Computed values

Crystal, Symmetry, System, Theory, Remark, Result, measured
NbSiC2, P6_3mc, "ordering with P3m1 symmetry, 50% of pairs unlike", DFT-PBEsol, -, "electronic DOS in a window of about ±0.4 eV centered on the Fermi energy 0.403 states/eV per atom; E − E(P3m1 order, 25% unlike pairs) 96.33 meV atom⁻¹", -
BaCuF4, Cmc2_1, [100] axis strained uniaxially by +1%, DFT-r2SCAN, -, electronic DOS in a window of about ±0.4 eV centered on the Fermi energy 0.316 states/eV per atom, -
Fe5Si3, P63/mcm, -, DFT-r2SCAN, -, electronic DOS in a window of about ±0.4 eV centered on the Fermi energy 0.638 states/eV per atom; spin polarisation of the electronic states near the Fermi level -55.67 %; largest on-site spin moment 2.159 μ_B, "ordered moment = 1.55 μB (Mn5Si3 type, for Fe, other of two inequivalent Fe sites)"
WMo2ReSe8, Pmm2, "(010) plane strained biaxially by +2%, remaining dimensions unchanged", PBE+D3(BJ), -, electronic DOS in a window of about ±0.4 eV centered on the Fermi energy 0.244 states/eV per atom; energy relative to the unstrained structure 8.953 meV atom⁻¹; mean in-plane stress σ_∥ (positive = tensile) 3.585 GPa, -
Cd6S3Se2Te, P4/mmm, -, WC, doubtful, electronic DOS in a window of about ±0.4 eV centered on the Fermi energy 0.173 states/eV per atom, -
NbZrSi2O8, P-4m2, -, DFT-PBEsol, doubtful, electronic DOS in a window of about ±0.4 eV centered on the Fermi energy 0.222 states/eV per atom, -
Zr2Ti4NbN7, R-3m, "+1.5% biaxial strain in the (0001) plane, other dimensions held", r²SCAN+rVV10, -, electronic DOS in a window of about ±0.4 eV centered on the Fermi energy 0.402 states/eV per atom; energy relative to the unstrained structure 8.858 meV atom⁻¹; mean in-plane stress σ_∥ (positive = tensile) 9.210 GPa, -
IrCo4Al7, Pmmm, "+1% biaxial strain in the (001) plane, other dimensions held", DFT-PBE, -, electronic DOS in a window of about ±0.4 eV centered on the Fermi energy 0.648 states/eV per atom; energy relative to the unstrained structure 3.380 meV atom⁻¹; mean in-plane stress σ_∥ (positive = tensile) 3.650 GPa, -
BaMnZn2, P4/mmm, ferromagnetic, WC, -, electronic DOS in a window of about ±0.4 eV centered on the Fermi energy 0.695 states/eV per atom; spin polarisation of the electronic states near the Fermi level -21.50 %; largest on-site spin moment 3.668 μ_B, -
W4Mo2Ir3Ag3, Pm, -3% equibiaxial strain in (001), rSCAN, -, electronic DOS in a window of about ±0.4 eV centered on the Fermi energy 0.588 states/eV per atom; energy relative to the unstrained structure 45.24 meV atom⁻¹; mean in-plane stress σ_∥ (positive = tensile) -15.36 GPa, -
AgCuAu2Sn2, Cmcm, "(001) plane strained biaxially by +2.4%, remaining dimensions unchanged", DFT-PBEsol, -, electronic DOS in a window of about ±0.4 eV centered on the Fermi energy 0.347 states/eV per atom; mean in-plane stress σ_∥ (positive = tensile) 4.940 GPa, -
Mn2AuZn, P4/mmm, [001] axis strained uniaxially by -0.75%, DFT-PBE, -, "electronic DOS in a window of about ±0.4 eV centered on the Fermi energy 0.679 states/eV per atom; largest on-site spin moment 3.608 μ_B; energy relative to the unstrained structure 0.174 meV atom⁻¹; σ (uniaxial, tension positive) -0.360 GPa", -